Computed values

With DFT (r2SCAN), we obtain for Fe3CaB2 (#191) a max. atomic moment of 2.25 μB, a volume magnetization μ_0M of 0.00 T, an abs(P(E_F)) of 0.00 % and an energy of the lowest non-ferromagnetic order relative to the ferromagnetic state of -89 meV per magnetic atom.

Calculations on In2TeSe2 (#160) (start: HSE06) with GW (G0W0 from HSE06) yield a calculated E_g of 0.59 eV.

With DFT (PBEsol), we obtain for cubic double perovskite TaAlSr2O6 an enthalpy of formation of -3.17 eV atom⁻¹.

Calculations on the (100) surface of PdAs2 (Pa-3) with RPBE (remark: on (100), nearest to As) yield a RPBE energy barrier for dissociative chemisorption of O2(g) of 0.10 eV and an E_ads(dissociated O2, adjacent fragments, RPBE) of -1.90 eV.

Calculations on ScTlS2 (#166) with r2SCAN+rVV10 yield a magnetization M of 0.00 Bohr magnetons per atom.

Calculations on ZrCaBa2H2O4 (#123) with DFT (r2SCAN) yield a shear modulus of 61 GPa and a Young's modulus (Y) of 151 GPa.

Calculations on SiSbAs (#55) with DFT (r2SCAN) yield a bulk modulus B_0 of 18 GPa.

Calculations on CsBiO(SO4) (P-1) with hybrid DFT (HSE06) yield a calculated E_g^dir of 5.33 eV and a calculated E_g (with SOC) of 4.65 eV.

Calculations on Al2BeSiN4 (#33) with DFT (r2SCAN) yield a cell volume per atom of 9.3 A^3/atom.

Calculations on Zr36ReAl17C18 (P-6m2) with DFT (r2SCAN) (remark: the magnetic order is undecided) yield a max. atomic moment of 0.14 μB, a volume magnetization μ_0M of 0.01 T and an abs(P(E_F)) of 2 %.

Calculations on the (011) surface plane of CuN2O6 (#2) with r2SCAN+U+rVV10 yield a γ_surf of 1.01 J m-2.

With DFT (r2SCAN), we obtain for GaMoW2 (#129) a shear modulus of 110 GPa and a Young's modulus (Y) of 287 GPa.